Calculated properties

Compound, Case, Functional, Remark, "Shortest C-Mo distance (adsorbate C, surface Mo) [angstrom]", Length of the C–O bond in the adsorbed state [angstrom]
CO on N-precovered Mo(321) (10.8 N/nm²), supercell area of 1.11 nm², rev-vdW-DF2, the surface itself rearranges; the layer rearranges into a lower form than its reference; the search may have missed a lower arrangement of the layer, 2.02, 1.17